Computed values

Formula, Symmetry, Case, Functional, Remark, Result
Hf4SnSe5Te5, P3m1, -, rev-vdW-DF2, -, density of states within about 0.4 eV of the Fermi level 0.280 states/eV per atom
trigonal NbPt4S6Se4, P3m1, "uniaxial [11-20] strain of +2.4%, laterally clamped", GFN1-xTB (tight binding), -, density of states within about 0.4 eV of the Fermi level 0.474 states/eV per atom
La3CdO4, R-3m, on the lattice of Cm3CdO4, r2SCAN meta-GGA, -, density of states within about 0.4 eV of the Fermi level 0.330 states/eV per atom
orthorhombic Sr4TiCoO8, Cmmm, 12 GPa, vdW-DF-C09, -, density of states within about 0.4 eV of the Fermi level 0.334 states/eV per atom; spin polarisation near the Fermi level -62.83 %; largest spin moment on one atom 0.702 μB
orthorhombic Au6Sn2Bi3Sb, Amm2, [001] axis strained uniaxially by +1.6%, HSE12, -, density of states within about 0.4 eV of the Fermi level 0.341 states/eV per atom
AmAs, R-3m, -, SCAN+rVV10, not the ground state, density of states within about 0.4 eV of the Fermi level 2.025 states/eV per atom; largest spin moment on one atom 6.437 μB
rhombohedral Hf2Nb2WC5, R3m, 6 GPa, DFT (PBEsol), -, density of states within about 0.4 eV of the Fermi level 0.288 states/eV per atom
tetragonal TiRh4ZnCdAl, P4mm, [001] axis strained uniaxially by +1%, r2SCAN meta-GGA, -, "density of states within about 0.4 eV of the Fermi level 0.269 states/eV per atom; energy relative to the unstrained cell 0.656 meV/atom; uniaxial stress, positive in tension 1.668 GPa"
monoclinic VMo3S7Se, Cm, [001] axis strained uniaxially by -2%, optB88-vdW, -, density of states within about 0.4 eV of the Fermi level 0.320 states/eV per atom
Au3AgIn3Sb2, C2221, -, r2SCAN meta-GGA, -, density of states within about 0.4 eV of the Fermi level 0.332 states/eV per atom
tetragonal MnCoPd2Pt8, I4mm, -, HSE06 hybrid DFT, -, density of states within about 0.4 eV of the Fermi level 0.595 states/eV per atom; spin polarisation near the Fermi level 21.40 %; largest spin moment on one atom 4.307 μB
triclinic FeRh2S4, P-1, [001] axis strained uniaxially by -1%, HSE06 hybrid DFT, doubtful: the result may owe much to the strain of another method's geometry, density of states within about 0.4 eV of the Fermi level 0.139 states/eV per atom; largest spin moment on one atom 1.730 μB
monoclinic C6Cl2Sb2S4, P21/c, -, HSE06+D3(BJ), -, density of states within about 0.4 eV of the Fermi level 0.054 states/eV per atom
orthorhombic Mn3B, Pnma, lattice parameters set to Mn3C values, WC, -, density of states within about 0.4 eV of the Fermi level 1.092 states/eV per atom
tetragonal MgZrPd2, I-4m2, -, DFT (PBEsol), -, density of states within about 0.4 eV of the Fermi level 0.723 states/eV per atom; energy relative to the P4/mmm order 23.05 meV/atom
monoclinic Y3Sc3P2As3Sb, Cm, -, rev-vdW-DF2, -, density of states within about 0.4 eV of the Fermi level 0.151 states/eV per atom
Fe13Ge3, Pm-3m, -3% uniaxial strain along [111], HSE12s, -, density of states within about 0.4 eV of the Fermi level 0.269 states/eV per atom; spin polarisation near the Fermi level -22.23 %; largest spin moment on one atom 3.229 μB
tetragonal Ta8Co2AlGa, P422, "(001) in-plane biaxial strain of -3%, no out-of-plane cell relaxation", HISS, -, "density of states within about 0.4 eV of the Fermi level 0.507 states/eV per atom; energy relative to the unstrained cell 52.91 meV/atom; mean in-plane stress, positive in tension -18.64 GPa"
triclinic silver(II) hexafluoroantimonate, P-1, -, DFT-LDA, "doubtful: the average over energy may be far from the value at the Fermi level itself, and can even change the other way", density of states within about 0.4 eV of the Fermi level 0.257 states/eV per atom
orthorhombic TaCo6Ti5, Cmmm, 20 GPa, WC, -, density of states within about 0.4 eV of the Fermi level 1.092 states/eV per atom; largest spin moment on one atom 0.000 μB
orthorhombic HfRhPb, Pnma, [100] axis strained uniaxially by +0.75%, HSE06 hybrid DFT, -, density of states within about 0.4 eV of the Fermi level 0.453 states/eV per atom
WCu3Al2, P63/mmc, -, LAK, -, density of states within about 0.4 eV of the Fermi level 0.364 states/eV per atom
orthorhombic Nb3TaO8, Pmmm, -, DFT (PBEsol), -, density of states within about 0.4 eV of the Fermi level 0.452 states/eV per atom
triclinic Ta4Nb7, P-1, 6 GPa, DFT (PBEsol), -, density of states within about 0.4 eV of the Fermi level 1.358 states/eV per atom